Computed values

non-crystalline 53.5Al₂O₃–21.9P₂O₅–24.6SiO₂ (mol%) | r2SCAN+rVV10 (remark: a learned potential made the glass) | harmonic heat capacity (100 K): 0.251 J/(g K) | harmonic heat capacity (150 K): 0.409 J/(g K) | harmonic heat capacity (200 K): 0.546 J/(g K) | harmonic heat capacity (250 K): 0.660 J/(g K) | harmonic heat capacity (300 K): 0.754 J/(g K) | harmonic heat capacity (400 K): 0.892 J/(g K)
non-crystalline 95.8TiO₂–4.2Nb₂O₅ (mol%) | r2SCAN+rVV10 (remark: a learned potential made the glass) | harmonic heat capacity (100 K): 0.234 J/(g K) | harmonic heat capacity (150 K): 0.382 J/(g K) | harmonic heat capacity (200 K): 0.500 J/(g K) | harmonic heat capacity (250 K): 0.590 J/(g K) | harmonic heat capacity (300 K): 0.656 J/(g K) | harmonic heat capacity (400 K): 0.742 J/(g K)
amorphous Si50Al36Ti14 oxide | r2SCAN+rVV10 (remark: a learned potential made the glass) | harmonic heat capacity (100 K): 0.256 J/(g K) | harmonic heat capacity (150 K): 0.412 J/(g K) | harmonic heat capacity (200 K): 0.543 J/(g K) | harmonic heat capacity (250 K): 0.652 J/(g K) | harmonic heat capacity (300 K): 0.740 J/(g K) | harmonic heat capacity (400 K): 0.870 J/(g K)
non-crystalline Sb₁₆Ge₉Se₇₅ | r2SCAN+rVV10 (remark: a learned potential made the glass) | harmonic heat capacity (100 K): 0.213 J/(g K) | harmonic heat capacity (150 K): 0.248 J/(g K) | harmonic heat capacity (200 K): 0.265 J/(g K) | harmonic heat capacity (250 K): 0.274 J/(g K) | harmonic heat capacity (300 K): 0.280 J/(g K) | harmonic heat capacity (400 K): 0.285 J/(g K)
non-crystalline As₄₀Ge₁₈Se₄₂ | r2SCAN+rVV10 (remark: a learned potential made the glass) | harmonic heat capacity (500 K): 0.321 J/(g K) | harmonic heat capacity (600 K): 0.323 J/(g K)
non-crystalline 72.6SiO₂–27.4B₂O₃ (mol%) | r2SCAN+rVV10 (remark: a learned potential made the glass; the cells have voids) | harmonic heat capacity (500 K): 1.05 J/(g K) | harmonic heat capacity (600 K): 1.14 J/(g K)
non-crystalline 68.9HfO₂–21.9TiO₂–9.3La₂O₃ (mol%) | r2SCAN+rVV10 (remark: a learned potential made the glass) | harmonic heat capacity (100 K): 0.134 J/(g K) | harmonic heat capacity (150 K): 0.199 J/(g K) | harmonic heat capacity (200 K): 0.250 J/(g K) | harmonic heat capacity (250 K): 0.288 J/(g K) | harmonic heat capacity (300 K): 0.315 J/(g K) | harmonic heat capacity (400 K): 0.350 J/(g K)
non-crystalline 78In₂O₃–22Ga₂O₃ (mol%) | r2SCAN+rVV10 (remark: a learned potential made the glass) | harmonic heat capacity (500 K): 0.439 J/(g K) | harmonic heat capacity (600 K): 0.452 J/(g K)
non-crystalline 76.3SiO₂–16.1GeO₂–7.5Al₂O₃ (mol%) | r2SCAN+rVV10 (remark: a learned potential made the glass) | harmonic heat capacity (100 K): 0.252 J/(g K) | harmonic heat capacity (150 K): 0.391 J/(g K) | harmonic heat capacity (200 K): 0.506 J/(g K) | harmonic heat capacity (250 K): 0.603 J/(g K) | harmonic heat capacity (300 K): 0.683 J/(g K) | harmonic heat capacity (400 K): 0.805 J/(g K)
non-crystalline 60.1HfO₂–21Ta₂O₅–18.9Lu₂O₃ (mol%) | r2SCAN+rVV10 (remark: a learned potential made the glass) | harmonic heat capacity (100 K): 0.121 J/(g K) | harmonic heat capacity (150 K): 0.175 J/(g K) | harmonic heat capacity (200 K): 0.217 J/(g K) | harmonic heat capacity (250 K): 0.248 J/(g K) | harmonic heat capacity (300 K): 0.272 J/(g K) | harmonic heat capacity (400 K): 0.302 J/(g K)
a-Ca₇₀Mg₂₀La₁₀ | r2SCAN (remark: a learned potential made the glass) | harmonic heat capacity (500 K): 0.526 J/(g K) | harmonic heat capacity (600 K): 0.528 J/(g K)
non-crystalline 36.1Al₂O₃–63.9TiO₂ (mol%) | r2SCAN+rVV10 (remark: a learned potential made the glass) | harmonic heat capacity (500 K): 0.902 J/(g K) | harmonic heat capacity (600 K): 0.944 J/(g K)
non-crystalline SiO₀.₂₄N₁.₁₇₃ | r2SCAN+rVV10 (remark: a learned potential made the glass) | harmonic heat capacity (100 K): 0.162 J/(g K) | harmonic heat capacity (150 K): 0.312 J/(g K) | harmonic heat capacity (200 K): 0.454 J/(g K) | harmonic heat capacity (250 K): 0.579 J/(g K) | harmonic heat capacity (300 K): 0.686 J/(g K) | harmonic heat capacity (400 K): 0.848 J/(g K)
a-Co₇₃Hf₂₀Zr₇ | r2SCAN (remark: a learned potential made the glass) | harmonic heat capacity (500 K): 0.286 J/(g K) | harmonic heat capacity (600 K): 0.288 J/(g K)
non-crystalline 78.8HfO₂–21.2Ta₂O₅ (mol%) | r2SCAN+rVV10 (remark: a learned potential made the glass) | harmonic heat capacity (500 K): 0.328 J/(g K) | harmonic heat capacity (600 K): 0.339 J/(g K)
a-Ta₇₇Si₂₃ | r2SCAN (remark: a learned potential made the glass) | harmonic heat capacity (500 K): 0.166 J/(g K) | harmonic heat capacity (600 K): 0.168 J/(g K)